Calculations on LiSrP [P-6m2] with r2SCAN meta-GGA yield an energy offset between the first and second valence bands of 0.00 eV.

With r²SCAN+rVV10, we obtain for La3BiS6 [Cmc2_1] an energy offset between the first and second valence bands of 0.08 eV.

Calculations on silver sulfocyanide [C2/c] with r2SCAN meta-GGA yield an energy offset between the first and second valence bands of 0.18 eV.

With r2SCAN meta-GGA, we obtain for FrLi3Cl4 [Cmcm] an energy offset between the first and second valence bands of 0.00 eV.

Calculations on ThZrF8 [P2_1/c] with r2SCAN meta-GGA yield an energy offset between the first and second valence bands of 0.00 eV.

Calculations on C9H7ClF3NO4S [P-1] with r²SCAN+rVV10 yield an energy offset between the first and second valence bands of 0.16 eV.

Calculations on C8H18I4Si2 [P-1] with r²SCAN+rVV10 yield an energy offset between the first and second valence bands of 0.48 eV.

Calculations on dibarium silicide [Pnma] with r2SCAN meta-GGA yield an energy offset between the first and second valence bands of 0.19 eV.